Computed values

With DFT-r2SCAN, we obtain for cubic barium silver zirconium oxide (Ba<sub>4</sub>AgZr<sub>3</sub>O<sub>12</sub>) [#229] a density of states at the Fermi level of 0.17 per eV per atom. With DFT-r2SCAN, we obtain for monoclinic Sc<sub>4</sub>SbPSe<sub>2</sub> [#10] a density of states at the Fermi level of 0.46 per eV per atom. Calculations on tetragonal V-Co-Ga compound VCo<sub>5</sub>Ga<sub>2</sub> [#139] with DFT-r2SCAN yield a density of states at the Fermi level of 0.58 per eV per atom. With DFT-r2SCAN, we obtain for Ta6Mo5Sn [Immm] a density of states at the Fermi level of 0.58 per eV per atom.